Simulation summary

crystal	space group	case	functional	remark	CTL (+1/0) referenced to the valence band edge, cell volume changed hydrostatically by -1.5% [eV]	CTL (+1/0) referenced to the valence band edge, cell volume changed hydrostatically by +1.5% [eV]	(+1/0) charge transition level above the VBM at -2% biaxial strain in the (001) plane [eV]	(+1/0) charge transition level above the VBM at +2% biaxial strain in the (001) plane [eV]	(+1/0) charge transition level above the VBM at -1% strain under uniaxial stress along [100], most favorable defect orientation [eV]	(+1/0) charge transition level above the VBM at +1% strain under uniaxial stress along [100], most favorable defect orientation [eV]
4H-SiC	P63mc, no. 186	interstitial F atom next to Si-site Sc, energetically preferred configuration in each charge state	HSE06 hybrid DFT	not checked against measurements	0.486	0.440	0.443	0.339	0.413	0.424